Simulation summary

OH/NH-terminated β-Si₃N₄(0001) with 6.0 OH nm⁻² and 6.0 NH nm⁻², Al atom (bonded to 3 Cl, and to O of the surface) of intact adsorbed AlCl3, coverage 0.67 per nm²; HSE06 ΔSCF on r2SCAN+rVV10 geometries (remark: not checked against measurements; the surface is metastable, as it has a lower form; a bond of the surface opens); ΔBE(Al 2p3/2) vs. gas-phase AlCl₃ (reference Al bonded to 3 Cl): -2.34 eV
adsorbed AlI₃ on dmap-precovered (2.4 nm⁻²) Al/Ni-terminated NiAl(110), 1.64 nm² cell, dmap: 1-dimethylamino-2-propoxide; r2SCAN+rVV10//rev-vdW-DF2 (remark: the same calculation in rev-vdW-DF2 missed its lab check on clean surfaces; it may split as it lands; the layer has a lower arrangement that the search missed); chemisorption or physisorption energy (negative if bound): -1.82 eV